Computed values

formula, space group, theory, result
C₁₂H₁₀N₂O₄S, P1̄, HSE06, calculated band gap 3.1 eV
Nb₁₀Sr₂₂O₄₇, P1, r2SCAN shifted to the HSE06 gap, refractive index at long wavelengths 1.92; electronic permittivity 3.70; refractive index at 589 nm 1.96; birefringence at long wavelengths 0.022; birefringence at 589 nm 0.024; Abbe number 35
Ga₃ThCa, Cmcm, r²SCAN, interband ε2 (0.5 eV) 21; interband ε2 (0.75 eV) 31; interband ε2 (1 eV) 29; interband ε2 (1.25 eV) 24; interband ε2 (1.5 eV) 27; interband ε2 (2 eV) 21
RbLaCdS3, Cmcm, r2SCAN+rVV10 shifted to the HSE06 gap, refractive index at long wavelengths 2.17; electronic permittivity 4.69; refractive index at 589 nm 2.27; birefringence at long wavelengths 0.110; birefringence at 589 nm 0.128; Abbe number 16
IrCo₂, C2/m, r²SCAN, formation energy 0.1 eV/atom
Ga₄PdRh₂Ca, R3̄m, r²SCAN, mean Bader basin volume (Ca) 14.8 Å³; mean Bader basin volume (Rh) 20.5 Å³; mean Bader basin volume (Pd) 15.7 Å³; mean Bader basin volume (Ga) 16.4 Å³
CuP4Se3I, Cmce, r2SCAN+rVV10, field gradient Vzz (Cu) -0.98 ×10²¹ V/m²; field gradient's asymmetry (Cu) 0.98; quadrupole coupling size (Cu) 5.20 MHz; highest NQR line (Cu) 2.99 MHz; field gradient Vzz (I) 22.3 ×10²¹ V/m²; field gradient's asymmetry (I) 0.83
SrNa₂GeS₄, R3c, r²SCAN, mean electron effective mass 1.40 m_e
SnZnSr₂S₅, Cmc2₁, r²SCAN, electron mass (along a) 0.23 m_e; electron mass (along b) 0.34 m_e; electron mass (along c) 0.39 m_e
In₅RuCa, P4/mmm, r²SCAN, field gradient Vzz (Ca) -0.06 ×10²¹ V/m²; field gradient's asymmetry (Ca) 0.00; quadrupole coupling size (Ca) 0.056 MHz; highest NQR line (Ca) 0.012 MHz
PuIn₃Y₂Te₆, C2/m, r2SCAN+rVV10, electron density of states mass 10 m_e; effective density of conduction states at 300 K 8.5e+20 per cm³; distance to the next conduction band of its spin 0.00 eV; hole mass 0.85 m_e; hole density of states mass 1.2 m_e; effective density of valence states at 300 K 3.4e+19 per cm³
ZnNdAsO, P4/nmm, r²SCAN, shear modulus 40.9 GPa; Young's modulus 104 GPa; Poisson ratio 0.28; density 6.77 g/cm³; hydrostatic bulk modulus 76.6 GPa; universal anisotropy index 0.69
PtBa₆As₂N, P2₁/c, r2SCAN+rVV10, states at the Fermi level 0.089 per eV per atom
InAu₂La₂, P4/mbm, r²SCAN, states at the Fermi level per eV per atom of its element (La 5d) 0.93; states at the Fermi level per eV per atom of its element (La 4f) 0.11; states at the Fermi level per eV per atom of its element (Au 5d) 0.060; states at the Fermi level per eV per atom of its element (In 5s) 0.030; states at the Fermi level per eV per atom of its element (In 5p) 0.61
VTiRb₂S₄, Fddd, r2SCAN+rVV10, hole mass (along a) 0.85 m_e; hole mass (along c) 15 m_e; hole mass (along b) 22 m_e
Bi₂PtHf₆, P6̄2m, r²SCAN, "electrons per atom (filled shells, Hf 5d) 3.1; band centre from the Fermi level (filled shells, Hf 5d) -2.07 eV; electrons per atom (filled shells, Pt 5d) 8.7; band centre from the Fermi level (filled shells, Pt 5d) -4.70 eV; electrons per atom (filled shells, Bi 6s) 1.5; band centre from the Fermi level (filled shells, Bi 6s) -12.16 eV"